[harmonic transition-state theory on rev-vdW-DF2] reaction NiCl2* + SiCl3* → NiCl* + SiCl4* on Ni/Si-terminated NiSi(010) (axes b < a < c) (remark: this method missed its lab check on barriers): base-10 logarithm of the per-site forward rate constant in s⁻¹ at 200 °C and unit coverages = 5.1, base-10 logarithm of the per-site forward rate constant in s⁻¹ at 300 °C and unit coverages = 6.6, base-10 logarithm of the per-site forward rate constant in s⁻¹ at 400 °C and unit coverages = 7.7, log10 of the reverse rate constant in s⁻¹ at 300 °C, per site at unit coverages = 13.1
[harmonic transition-state theory on rev-vdW-DF2] reaction of adsorbed CH3CH2OH with adsorbed I to give adsorbed CH3CH2O and adsorbed HI on Mo(110) pre-covered with 5.3 I atoms per nm², lateral cell area: 1.12 nm² (remark: this method missed its lab check on clean surfaces' barriers; the layer rearranges into a higher form than its reference, and a lower one may exist): base-10 logarithm of the per-site forward rate constant in s⁻¹ at 200 °C and unit coverages = -2.2, base-10 logarithm of the per-site forward rate constant in s⁻¹ at 300 °C and unit coverages = 0.3, base-10 logarithm of the per-site forward rate constant in s⁻¹ at 400 °C and unit coverages = 2.2, log10 of the reverse rate constant in s⁻¹ at 300 °C, per site at unit coverages = 7.0
[harmonic transition-state theory on rev-vdW-DF2] decomposition of surface-bound SiH4 to surface-bound SiH3 and H on Ru(10-15) with 5.9 coadsorbed Si atoms per nm², lateral cell area: 1.35 nm² (remark: this method missed its lab check on clean surfaces' barriers; it may split as it lands; no saddle was found on the path): log10 of the forward rate constant in s⁻¹ at 200 °C = 12.6, log10 of the forward rate constant in s⁻¹ at 300 °C = 12.7, log10 of the forward rate constant in s⁻¹ at 400 °C = 12.8
[harmonic transition-state theory on RPBE//rev-vdW-DF2] loss of one I atom from adsorbed AlI4 to the surface, forming AlI3* and I*, on Al-terminated Al3Ti(110) (remark: a pose with a barely broken bond is lower): log10 of the forward rate constant in s⁻¹ at 200 °C = 6.5, log10 of the forward rate constant in s⁻¹ at 300 °C = 7.5, log10 of the forward rate constant in s⁻¹ at 400 °C = 8.2
[harmonic transition-state theory on rev-vdW-DF2] dissociation of adsorbed AlCl3 into AlCl2* and Cl* on the Al/Co-terminated (110) surface of CoAl at a Cl precoverage of 6.6 nm⁻², lateral cell area: 0.91 nm² (remark: this method missed its lab check on clean surfaces' barriers; the layer rearranges into a higher form than its reference, and a lower one may exist; an adsorbed state may be short-lived; the saddle has no imaginary mode on a rigid slab; may be too fast, as any rise to the separated fragments isn't counted): log10 of the forward rate constant in s⁻¹ at 200 °C = 5.0, log10 of the forward rate constant in s⁻¹ at 300 °C = 6.3, log10 of the forward rate constant in s⁻¹ at 400 °C = 7.2
[harmonic transition-state theory on rev-vdW-DF2] reaction AlH3(N(CH3)3)* → AlH3* + N(CH3)3* on Al-terminated θ-CuAl2(001) precovered with 2.2 Me-amd per nm², 1.83 nm² cell, Me-amd: N,N'-dimethylacetamidinate (remark: this method missed its lab check on clean surfaces' barriers; the layer has a lower arrangement that the search missed; the layer rearranges into a higher form than its reference, and a lower one may exist; no saddle, and the path may rise further; may be too fast, as any rise to the separated fragments isn't counted): log10 of the forward rate constant in s⁻¹ at 200 °C = 2.3, log10 of the forward rate constant in s⁻¹ at 300 °C = 4.2, log10 of the forward rate constant in s⁻¹ at 400 °C = 5.5, log₁₀ of the reaction probability per gas-surface collision at 300 °C, without blocking by the layer = -4.0
[harmonic transition-state theory on rev-vdW-DF2] reaction Cu(P(CH3)3)(acac)* → Cu(CH3C(O)CHC(CH2)O)(P(CH3)3)* + H* on Cu(111), acac: acetylacetonate (remark: this method missed its lab check on barriers): log10 of the forward rate constant in s⁻¹ at 200 °C = 2.5, log10 of the forward rate constant in s⁻¹ at 300 °C = 4.2, log10 of the forward rate constant in s⁻¹ at 400 °C = 5.4, log10 of the reverse rate constant in s⁻¹ at 300 °C, per site at unit coverages = 7.0, common logarithm of the reaction probability per molecule striking the surface from the gas at 300 °C = 0.0
[harmonic transition-state theory on rev-vdW-DF2] the reaction Ir(cod)(Cp)* → Ir(cyclo[CCH2CH2CHCHCH2CH2CH])(Cp)* + H* on Ir(211) precovered with 7.7 O per nm², 1.82 nm² cell, cod: 1,5-cyclooctadiene (remark: this method missed its lab check on clean surfaces' barriers; the barrier may be too high, as the path starts above the reactants' lowest state; the barrier may be too low, as DFT didn't follow the whole path; DFT didn't follow the whole path; may be too fast, as any rise to the separated fragments isn't counted): log10 of the forward rate constant in s⁻¹ at 200 °C = -2.0, log10 of the forward rate constant in s⁻¹ at 300 °C = 0.6, log10 of the forward rate constant in s⁻¹ at 400 °C = 2.4